Computed values

When (Al, Nb) co-doped monoclinic HfO2 (P21/c) with 6.25% Al and 6.25% Nb on the cation sites (relaxed lattice parameters and positions (zero stress), one Hf28Al2Nb2O64 SQS, no configurational averaging) is calculated with HSE06 on r²SCAN+rVV10 geometries (remark: not checked against measurements), the E_HOMO − E_HOMO(polar Pca2_1 phase), anion-aligned is 0.05 eV and the conduction-band offset relative to the polar Pca21 phase (anion-aligned) is -0.12 eV.

We ran HSE06 on r²SCAN+rVV10 geometries on monoclinic (P21/c) Hf0.5Zr0.5O2 with Y on 6.25% of the cation sites, Ga on 6.25% of the cation sites and compensating vacancies on 3.12% of the O sites (stress-free, one quasi-random Hf14Zr14Y2Ga2O62 cell) (remark: not checked against measurements) and found that its E_HOMO − E_HOMO(polar Pca2_1 phase), anion-aligned is -0.03 eV and its conduction-band offset relative to the polar Pca21 phase (anion-aligned) is 0.35 eV.

When Ce-doped antipolar orthorhombic Pbca Hf0.5Zr0.5O2 with 12.5% of the cation sites occupied by Ce (relaxed lattice parameters and positions (zero stress), one Hf14Zr14Ce4O64 SQS, no configurational averaging) is calculated with HSE06 on r²SCAN+rVV10 geometries (remark: not checked against measurements), the E_HOMO − E_HOMO(polar Pca2_1 phase), anion-aligned is -0.11 eV and the conduction-band offset relative to the polar Pca21 phase (anion-aligned) is 0.01 eV.

When baddeleyite-type (P21/c) Hf0.75Zr0.25O2 with 3.12% of O sites left empty and no charge compensation of the vacancies (relaxed lattice parameters and positions (zero stress), one Hf24Zr8O62 SQS, no configurational averaging) is calculated with HSE06 on r²SCAN+rVV10 geometries (remark: not checked against measurements), the E_HOMO − E_HOMO(polar Pca2_1 phase), anion-aligned is 0.42 eV and the conduction-band offset relative to the polar Pca21 phase (anion-aligned) is 0.06 eV.

We ran HSE06 on r²SCAN+rVV10 geometries on Si-doped Pbcn HfO2 (6.25 cat.% Si) (relaxed lattice parameters and positions (zero stress), one Hf30Si2O64 SQS, no configurational averaging) (remark: not checked against measurements) and found that its E_HOMO − E_HOMO(polar Pca2_1 phase), anion-aligned is -0.24 eV and its conduction-band offset relative to the polar Pca21 phase (anion-aligned) is -0.04 eV.

When P21/c monoclinic Hf0.5Zr0.5O2 with 3.12% Al and 3.12% Ga cation-site substitution and 1.56% compensating O-site vacancies (relaxed lattice parameters and positions (zero stress), one Hf15Zr15AlGaO63 SQS, no configurational averaging) is calculated with HSE06 on r²SCAN+rVV10 geometries (remark: not checked against measurements), the E_HOMO − E_HOMO(polar Pca2_1 phase), anion-aligned is 0.07 eV and the conduction-band offset relative to the polar Pca21 phase (anion-aligned) is 0.23 eV.

When tetragonal (P42/nmc) ZrO2 with uncompensated vacancies on 1.56% of the O sites (stress-free, Zr32O63 cell) is calculated with HSE06 on r²SCAN+rVV10 geometries (remark: not checked against measurements), the E_HOMO − E_HOMO(polar Pca2_1 phase), anion-aligned is 0.21 eV and the conduction-band offset relative to the polar Pca21 phase (anion-aligned) is 0.13 eV.

We ran HSE06 on r²SCAN+rVV10 geometries on tetragonal (P42/nmc) Hf0.5Zr0.5O2 with Sn on 6.25% of the cation sites (stress-free, one quasi-random Hf15Zr15Sn2O64 cell) (remark: not checked against measurements) and found that its E_HOMO − E_HOMO(polar Pca2_1 phase), anion-aligned is -0.15 eV and its conduction-band offset relative to the polar Pca21 phase (anion-aligned) is 0.16 eV.

When the tetragonal P42/nmc phase of ZrO2 with 6.25% Ge on cation sites, the dopants filling neighbouring cation planes one after another, planes normal to the polar phase's b axis (relaxed lattice, Zr30Ge2O64 simulation cell) is calculated with HSE06 on r²SCAN+rVV10 geometries (remark: not checked against measurements), the E_HOMO − E_HOMO(polar Pca2_1 phase), anion-aligned is -0.16 eV and the conduction-band offset relative to the polar Pca21 phase (anion-aligned) is 0.10 eV.

When ZrO2 with the monoclinic P21/c structure, Be acceptors on 6.25% of the cation sublattice, O-site vacancies (3.12%) providing charge compensation (relaxed lattice parameters and positions (zero stress), one Zr30Be2O62 SQS, no configurational averaging) is calculated with HSE06 on r²SCAN+rVV10 geometries (remark: not checked against measurements), the E_HOMO − E_HOMO(polar Pca2_1 phase), anion-aligned is 0.04 eV and the conduction-band offset relative to the polar Pca21 phase (anion-aligned) is 0.14 eV.

When antipolar Pbca HfO2 co-doped with 6.25% Y and 3.12% Si on the cation sublattice and charge-compensated by 1.56% vacancies on the O sublattice (relaxed lattice parameters and positions (zero stress), one Hf29Y2SiO63 SQS, no configurational averaging) is calculated with HSE06 on r²SCAN+rVV10 geometries (remark: not checked against measurements), the E_HOMO − E_HOMO(polar Pca2_1 phase), anion-aligned is -0.11 eV and the conduction-band offset relative to the polar Pca21 phase (anion-aligned) is 0.16 eV.

We ran HSE06 on r²SCAN+rVV10 geometries on antipolar orthorhombic (Pbca) HfO2 doped with 6.25 cat.% Mn, charge-compensated by oxygen vacancies on 3.12% of the O sites (relaxed lattice parameters and positions (zero stress), one Hf30Mn2O62 SQS, no configurational averaging) (remark: not checked against measurements) and found that its E_HOMO − E_HOMO(polar Pca2_1 phase), anion-aligned is -0.17 eV and its conduction-band offset relative to the polar Pca21 phase (anion-aligned) is -0.03 eV.

When the P21/c monoclinic phase of Hf0.5Zr0.5O2 with Ce dopants occupying 6.25% of cation sites (relaxed lattice parameters and positions (zero stress), one Hf15Zr15Ce2O64 SQS, no configurational averaging) is calculated with HSE06 on r²SCAN+rVV10 geometries (remark: not checked against measurements), the E_HOMO − E_HOMO(polar Pca2_1 phase), anion-aligned is 0.00 eV and the conduction-band offset relative to the polar Pca21 phase (anion-aligned) is 0.08 eV.

We ran HSE06 on r²SCAN+rVV10 geometries on tetragonal (P42/nmc) ZrO2 with Pb on 6.25% of the cation sites and compensating vacancies on 3.12% of the O sites (stress-free, one quasi-random Zr30Pb2O62 cell) (remark: not checked against measurements) and found that its E_HOMO − E_HOMO(polar Pca2_1 phase), anion-aligned is -0.03 eV and its conduction-band offset relative to the polar Pca21 phase (anion-aligned) is 0.77 eV.

When the P21/c monoclinic phase of Hf0.5Zr0.5O2 with Ti dopants occupying 18.8% of cation sites (relaxed lattice parameters and positions (zero stress), one Hf13Zr13Ti6O64 SQS, no configurational averaging) is calculated with HSE06 on r²SCAN+rVV10 geometries (remark: not checked against measurements), the E_HOMO − E_HOMO(polar Pca2_1 phase), anion-aligned is 0.05 eV and the conduction-band offset relative to the polar Pca21 phase (anion-aligned) is 0.20 eV.

When ZrO2 in the antipolar Pbca structure, dual-substituted on the cation sublattice with 12.5% La and 12.5% Nb (relaxed lattice parameters and positions (zero stress), one Zr24La4Nb4O64 SQS, no configurational averaging) is calculated with HSE06 on r²SCAN+rVV10 geometries (remark: not checked against measurements; the polar phase is strongly distorted), the E_HOMO − E_HOMO(polar Pca2_1 phase), anion-aligned is 0.16 eV and the conduction-band offset relative to the polar Pca21 phase (anion-aligned) is -0.38 eV.

When tetragonal (P42/nmc) HfO2 with La on 3.12% of the cation sites, Gd on 3.12% of the cation sites and compensating vacancies on 1.56% of the O sites (stress-free, one quasi-random Hf30LaGdO63 cell) is calculated with HSE06 on r²SCAN+rVV10 geometries (remark: not checked against measurements; the tetragonal cell is distorted, and is tetragonal only on average; 4f levels left out), the E_HOMO − E_HOMO(polar Pca2_1 phase), anion-aligned is -0.04 eV and the conduction-band offset relative to the polar Pca21 phase (anion-aligned) is 0.83 eV.

When tetragonal (P42/nmc) HfO2 co-doped with La on 6.25% and Ce on 3.12% of the cation sites, with compensating vacancies on 1.56% of the O sites (relaxed lattice parameters and positions (zero stress), one Hf29La2CeO63 SQS, no configurational averaging) is calculated with HSE06 on r²SCAN+rVV10 geometries (remark: not checked against measurements; the tetragonal cell is distorted, and is tetragonal only on average), the E_HOMO − E_HOMO(polar Pca2_1 phase), anion-aligned is 0.17 eV and the conduction-band offset relative to the polar Pca21 phase (anion-aligned) is -0.43 eV.

When the nonpolar Pbcn phase of Hf0.5Zr0.5O2 with 12.5% cation-site La and 6.25% anion-site F substitution (relaxed lattice parameters and positions (zero stress), one Hf14Zr14La4O60F4 SQS, no configurational averaging) is calculated with HSE06 on r²SCAN+rVV10 geometries (remark: not checked against measurements), the E_HOMO − E_HOMO(polar Pca2_1 phase), anion-aligned is -0.16 eV and the conduction-band offset relative to the polar Pca21 phase (anion-aligned) is 0.18 eV.

When charge-compensated Mg-doped tetragonal HfO2 (P42/nmc) with Mg on 6.25% of cation sites and vacancies on 3.12% of O sites (relaxed lattice parameters and positions (zero stress), one Hf30Mg2O62 SQS, no configurational averaging) is calculated with HSE06 on r²SCAN+rVV10 geometries (remark: not checked against measurements; the tetragonal cell is distorted, and is tetragonal only on average), the E_HOMO − E_HOMO(polar Pca2_1 phase), anion-aligned is -0.11 eV and the conduction-band offset relative to the polar Pca21 phase (anion-aligned) is 0.49 eV.

When Zr:HfO2 in the monoclinic P21/c structure at 50% cation substitution, the dopants filling consecutive adjacent cation planes normal to the polar phase's c axis (relaxed lattice, Hf16Zr16O64 simulation cell) is calculated with HSE06 on r²SCAN+rVV10 geometries (remark: not checked against measurements), the E_HOMO − E_HOMO(polar Pca2_1 phase), anion-aligned is 0.02 eV and the conduction-band offset relative to the polar Pca21 phase (anion-aligned) is -0.23 eV.

We ran HSE06 on r²SCAN+rVV10 geometries on Ti-doped antipolar orthorhombic Pbca ZrO2 with 18.8% of the cation sites occupied by Ti (relaxed lattice parameters and positions (zero stress), one Zr26Ti6O64 SQS, no configurational averaging) (remark: not checked against measurements) and found that its E_HOMO − E_HOMO(polar Pca2_1 phase), anion-aligned is -0.07 eV and its conduction-band offset relative to the polar Pca21 phase (anion-aligned) is -0.20 eV.

When non-polar orthorhombic HfO2 (space group Pbcn) co-doped with 6.25 cat.% Sc and 6.25 cat.% Nb (relaxed lattice parameters and positions (zero stress), one Hf28Sc2Nb2O64 SQS, no configurational averaging) is calculated with HSE06 on r²SCAN+rVV10 geometries (remark: not checked against measurements), the E_HOMO − E_HOMO(polar Pca2_1 phase), anion-aligned is -0.37 eV and the conduction-band offset relative to the polar Pca21 phase (anion-aligned) is 0.13 eV.

When Ti-doped Pbcn Hf0.5Zr0.5O2 (25 cat.% Ti) (relaxed lattice parameters and positions (zero stress), one Hf12Zr12Ti8O64 SQS, no configurational averaging) is calculated with HSE06 on r²SCAN+rVV10 geometries (remark: not checked against measurements), the E_HOMO − E_HOMO(polar Pca2_1 phase), anion-aligned is -0.36 eV and the conduction-band offset relative to the polar Pca21 phase (anion-aligned) is 0.20 eV.

When monoclinic (P21/c) HfO2 with Gd on 12.5% of the cation sites, Ti on 6.25% of the cation sites and compensating vacancies on 3.12% of the O sites (stress-free, one quasi-random Hf26Gd4Ti2O62 cell) is calculated with HSE06 on r²SCAN+rVV10 geometries (remark: not checked against measurements; the polar phase is strongly distorted; 4f levels left out), the E_HOMO − E_HOMO(polar Pca2_1 phase), anion-aligned is 0.03 eV and the conduction-band offset relative to the polar Pca21 phase (anion-aligned) is -0.03 eV.

When tetragonal (P42/nmc) Hf0.5Zr0.5O2 with B on 12.5% of the cation sites and compensating vacancies on 3.12% of the O sites (stress-free, one quasi-random Hf14Zr14B4O62 cell) is calculated with HSE06 on r²SCAN+rVV10 geometries (remark: not checked against measurements; the tetragonal cell is distorted, and is tetragonal only on average), the E_HOMO − E_HOMO(polar Pca2_1 phase), anion-aligned is -0.01 eV and the conduction-band offset relative to the polar Pca21 phase (anion-aligned) is -0.50 eV.

We ran HSE06 on r²SCAN+rVV10 geometries on antipolar orthorhombic (Pbca) HfO2 with La on 12.5% of the cation sites and F on 6.25% of the anion sites (stress-free, one quasi-random Hf28La4O60F4 cell) (remark: not checked against measurements) and found that its E_HOMO − E_HOMO(polar Pca2_1 phase), anion-aligned is -0.05 eV and its conduction-band offset relative to the polar Pca21 phase (anion-aligned) is -0.08 eV.

We ran HSE06 on r²SCAN+rVV10 geometries on P21/c monoclinic ZrO2 with 6.25% Y and 3.12% Ce cation-site substitution and 1.56% compensating O-site vacancies (relaxed lattice parameters and positions (zero stress), one Zr29Y2CeO63 SQS, no configurational averaging) (remark: not checked against measurements) and found that its E_HOMO − E_HOMO(polar Pca2_1 phase), anion-aligned is 0.01 eV and its conduction-band offset relative to the polar Pca21 phase (anion-aligned) is 0.05 eV.

We ran HSE06 on r²SCAN+rVV10 geometries on ZrO2 with the monoclinic P21/c structure, Co acceptors on 6.25% of the cation sublattice, O-site vacancies (3.12%) providing charge compensation (relaxed lattice parameters and positions (zero stress), one Zr30Co2O62 SQS, no configurational averaging) (remark: not checked against measurements) and found that its E_HOMO − E_HOMO(polar Pca2_1 phase), anion-aligned is 0.02 eV and its conduction-band offset relative to the polar Pca21 phase (anion-aligned) is 0.16 eV.

When (Sc, Nb) co-doped monoclinic Hf0.5Zr0.5O2 (P21/c) with 12.5% Sc and 12.5% Nb on the cation sites (relaxed lattice parameters and positions (zero stress), one Hf12Zr12Sc4Nb4O64 SQS, no configurational averaging) is calculated with HSE06 on r²SCAN+rVV10 geometries (remark: not checked against measurements), the E_HOMO − E_HOMO(polar Pca2_1 phase), anion-aligned is 0.01 eV and the conduction-band offset relative to the polar Pca21 phase (anion-aligned) is -0.18 eV.

When antipolar Pbca ZrO2 co-doped with 6.25% Gd and 6.25% Sc on the cation sublattice and charge-compensated by 3.12% vacancies on the O sublattice (relaxed lattice parameters and positions (zero stress), one Zr28Gd2Sc2O62 SQS, no configurational averaging) is calculated with HSE06 on r²SCAN+rVV10 geometries (remark: not checked against measurements; a more distorted form of the stress-free polar phase is lower; 4f levels left out), the E_HOMO − E_HOMO(polar Pca2_1 phase), anion-aligned is -0.10 eV and the conduction-band offset relative to the polar Pca21 phase (anion-aligned) is 0.00 eV.

We ran HSE06 on r²SCAN+rVV10 geometries on antipolar Pbca Hf0.5Zr0.5O2 co-doped with 12.5% Al and 6.25% Ge on the cation sublattice and charge-compensated by 3.12% vacancies on the O sublattice (relaxed lattice parameters and positions (zero stress), one Hf13Zr13Al4Ge2O62 SQS, no configurational averaging) (remark: not checked against measurements; the polar phase is strongly distorted) and found that its E_HOMO − E_HOMO(polar Pca2_1 phase), anion-aligned is -0.01 eV and its conduction-band offset relative to the polar Pca21 phase (anion-aligned) is -0.20 eV.